{"compound": "BaPd2Ge2", "space_group": "P4/nmm", "method": "DFT (r2SCAN)", "states at the Fermi level [per eV per atom]": 0.52}
{"compound": "KHC4O4Cl2", "space_group": "P1", "method": "DFT (r2SCAN)", "calculated band gap [eV]": 3.48}
{"compound": "SnFr2Po3", "space_group": "C2/m", "method": "r2SCAN+rVV10", "volume [Å³/atom]": 49.2}
{"compound": "In5Mg2Sc", "space_group": "I4/mmm", "method": "DFT (r2SCAN)", "states at the Fermi level per eV per atom of its element (Sc 3d)": 0.78, "states at the Fermi level per eV per atom of its element (In 5s)": 0.10, "states at the Fermi level per eV per atom of its element (In 5p)": 0.32}
{"compound": "TiPbO3", "space_group": "P2/c", "method": "DFT (r2SCAN)", "mean Bader charge (Pb) [e]": 1.40, "mean Bader charge (Ti) [e]": 2.25, "mean Bader charge (O) [e]": -1.22}
{"compound": "Fe2H3P3O9", "space_group": "P6_3/m", "method": "hybrid DFT (HSE06)", "calculated least direct gap [eV]": 4.21}
{"compound": "Mn7Fe", "space_group": "Fm-3m", "method": "DFT (r2SCAN)", "nearest neighbours (Mn–Fe) [Å]": 2.67, "nearest neighbours (Mn–Mn) [Å]": 2.67}
{"compound": "AgPt9Sc2", "space_group": "P4/mmm", "method": "DFT (r2SCAN)", "states at Fermi level with spin-orbit coupling [per eV per atom]": 0.94}
{"compound": "C8H7N3O3S", "space_group": "P-1", "method": "hybrid DFT (HSE06)", "calculated least direct gap [eV]": 4.12, "calculated band gap with spin-orbit coupling [eV]": 4.07}
{"compound": "La4As3", "space_group": "I-43d", "method": "r2SCAN+rVV10", "interband ε2 (0.5 eV)": 39, "interband ε2 (0.75 eV)": 19, "interband ε2 (1 eV)": 19, "interband ε2 (1.25 eV)": 17, "interband ε2 (1.5 eV)": 13, "interband ε2 (2 eV)": 7.0}
{"compound": "SnSb2O3Br2", "space_group": "P2_1/m", "method": "r2SCAN+rVV10", "energy above hull [meV/atom]": 77, "cohesive energy [eV/atom]": 3.76, "density [g/cm³]": 4.92, "formation energy with spin-orbit coupling [eV/atom]": -1.178}
{"compound": "Ni6ZrSc5", "space_group": "Cmmm", "method": "DFT (r2SCAN)", "calculated band gap [eV]": 0.00}
{"compound": "ScTaO4", "space_group": "P21/c", "method": "DFT (r2SCAN)", "distance to the next valence band [eV]": 0.26}
{"compound": "PtPb", "space_group": "P63/mmc", "method": "DFT (r2SCAN)", "field gradient Vzz (Pb) [×10²¹ V/m²]": 20.6, "field gradient's asymmetry (Pb)": 0.00}
{"compound": "Sc(HCO2)3", "space_group": "R-3c", "method": "r2SCAN+rVV10", "bulk over shear modulus": 2.28, "longitudinal sound speed [km/s]": 4.31, "transverse sound speed [km/s]": 2.27, "mean sound speed [km/s]": 2.54, "Debye temperature [K]": 342, "minimum lattice thermal conductivity [W/(m K)]": 1.0}
{"compound": "BiSn3Pt4Ca2", "space_group": "P-4m2", "method": "DFT (r2SCAN)", "calculated band gap with spin-orbit coupling [eV]": 0.00}